DFT results

Q: What does PBEsol give for polar orthorhombic (Pca21) ZrO2 with Ti on 6.25% of the cation sites ((001) film at +1% biaxial strain, one quasi-random Zr30Ti2O64 cell, uniform polarization reversal with oxygen crossing the cation planes, through Pbcm) (remark: not checked against measurements)?
A: The switching barrier is 131.5 meV per formula unit, the energy of the reversed state relative to the start, with the dopants left in place is 0.2 meV per formula unit and the spontaneous polarization (half the charge switched along c) is 70.9 μC/cm².

Q: What does LAK ΔSCF on r²SCAN geometries give for a Zn atom (neighbours O at 1.92, 1.96, 1.97 and 2.08 Å; nearest metal In at 2.89 Å; 2.33 Å from the defect) at interstitial H (charge +1; as a hydroxyl; nearest metals Zn at 2.3 Å, Zn at 2.4 Å, Zn at 2.5 Å, Zn at 2.6 Å and In at 2.7 Å) in amorphous In-Ga-Zn oxide (In:Ga:Zn = 1:1:4) (remark: not checked against measurements; a learned potential made the glass; without the cell's charged background, about 0.2 eV higher per unit of positive charge)?
A: The core-level Zn 2p binding-energy shift (relative to its element's mean in the defect-free film) is 0.17 eV.

Task: estimate the HSE06 result for missing N atom near the interface of an Al2O3 film on GaN(0001) (interface 1: Ga-polar GaN(0001) against Al2O3, site 1.5 Å into GaN with 4 Ga neighbours) (remark: one site in one model; a metastable level; the defect moves or rebonds away from this site; includes a wider rearrangement of the stack; this method missed its lab check).
Answer: transition level above valence band of GaN (+2/+1) 0.92 eV, transition level below conduction band of GaN (+2/+1) 2.29 eV, transition level above valence band of amorphous Al2O3 (+2/+1) 1.33 eV and transition level below conduction band of amorphous Al2O3 (+2/+1) 4.10 eV

Q: What does HISS + transition-state theory with a kT/h prefactor give for a Si dangling bond (backed by three Si, a centre of the Pb family) near the interface of SiO2/Si0.75Ge0.25(110) strained to Si (0.9 Å into the Si0.75Ge0.25 from interface 1, total charge 0, reaction: Si• + H2 → Si-H + H) (remark: one path at one site in one model; the released atom ends up bonded, not free; the products have a lower arrangement; the same calculation in HSE06 missed its lab check)?
A: The log10 of the zero-point-corrected reverse rate per second (at 125 °C) is 3.3 and the log10 of the zero-point-corrected reverse rate per second (at 400 °C) is 7.5.

Q: What does r²SCAN+rVV10 give for a vacuum-separated ZrO2 (100) slab containing 8 cation planes and constructed from the non-centrosymmetric orthorhombic structure (space group Pca2_1) (c as the polar axis, 2 O removed from each side per 26 Å² cell, 2 F added for every O removed) (remark: not checked against measurements)?
A: The surface energy (mean of both faces, relative to the crystal and free HF and H2O at 0 K) is -1.10 J/m2, the energy relative to the bulk monoclinic (P21/c) phase and free HF and H2O at 0 K is -185.9 meV per cation, the energy of the crystal that it was cut from relative to the bulk monoclinic (P21/c) phase is 34.8 meV per cation, the energy change from the bare film (per O replaced by 2 F, taking up HF and giving off H2O, negative if favorable) is -2.308 eV, the magnitude of the difference between its faces' vacuum levels is 0.00 eV and the change in ionisation energy from the bare film (from the bulk band edge, mean of both faces) is 1.59 eV.

Q: What does PBEsol give for the Σ51 (772)[1-10] symmetric tilt grain boundary in bcc Ta (remark: the same calculation in r2SCAN missed its lab check; may depend on the cell's size)?
A: The grain boundary energy is 1.341 J/m².

Task: estimate the HISS result for interstitial O in amorphous In-Ga-Zn oxide (In:Ga:Zn = 1:3:6) (at a site where it rests at charge 0 as a peroxide ion, with O bonded to Ga at 1.92 Å, Zn at 2.02 Å, and O bonded to Zn at 2.05 Å, Zn at 2.06 Å, In at 2.65 Å, Fermi level at the conduction band minimum, against ½O2) (remark: a learned potential made the glass; not checked against measurements, and a related check on crystals missed; a single hole may be bound too weakly; one site in one model).
Answer: formation energy (charge -1) -0.02 eV

Q: What does r²SCAN+rVV10//rev-vdW-DF2 give for H2* + Cl* → HCl* + H* on an Al-terminated Al3Ta(110) slab (remark: the same calculation in rev-vdW-DF2 missed its lab check)?
A: The activation barrier from the separately adsorbed reactants is 1.48 eV.

Q: What does transition-state theory on r²SCAN+rVV10 (no better than guessing on published processes) give for the initial uptake of tetrakis(ethylmethylamido)hafnium after the inhibitor butanethiol (100 Pa; a layer with a one-molecule gap in each cell wherever it stays) on Cu(111) (clean) vs. a-SiO2 (4.1 OH nm⁻²) (P_prec = 10 Pa) (remark: this method missed its lab check on sticking probabilities; first steps on ideal surfaces, not a film's selectivity; one patch of a glass that a learned potential made; the slab has a lower form; this approach missed its lab check on selectivity; uptake on Cu(111) may be too high; uptake on SiO2 may be too high)?
A: The log10 of the uptake rate on Cu(111) over that on SiO2 (150 °C) is -28.3 and the log10 of the uptake rate on Cu(111) over that on SiO2 (250 °C) is -24.4.

Task: estimate the r²SCAN+rVV10 result for a shorted capacitor of polar (Pca21) Hf0.5Zr0.5O2 (001) between Mo(110) electrodes (8 cation planes thick, ordered alloy, bcc Mo strained to fit the film, abrupt single-domain model, polarization counted from cubic fluorite, with 1/6 O removed for each outermost cation at its top interface, polarized away from the top interface, at the interface that the polarization points toward) (remark: not checked against measurements; the film reconstructed here).
Answer: distance from the film's outermost cations to the electrode's first plane 2.58 Å, buckling of the electrode's first plane 0.31 Å, Bader charge of the nearer half of the electrode 0.40 e/nm², mean Bader charge of the film's outermost O -1.26 e and greatest height of the film's O beyond its outermost cations 1.07 Å

Q: What does ωB97M-V//ωB97X-D3(BJ) give for the gas-phase dissociative electron attachment e⁻ + AlMe2F → AlMe2 + F⁻ (remark: not checked against measurements)?
A: The thermochemical threshold energy at 0 K is 3.64 eV.

Task: estimate the r²SCAN+rVV10 result for a shorted MIM capacitor with a wurtzite Al0.67Sc0.33N(0001) dielectric and Rh(111) electrodes (MFM stack with abrupt interfaces, single-domain FE of 8 cation layers, lower-fraction cation in ordered zigzag chains, FCC rhodium strained to the FE lattice) (remark: this method missed its lab check; includes any change in the interface's bonding).
Answer: change in the electron barrier on polarization switching (pointing away from the electrode minus toward it) -0.06 eV, change in the electron barrier on polarization switching (pointing away from the electrode minus toward it, scaled to a thick film) -0.06 eV and effective screening length -0.003 Å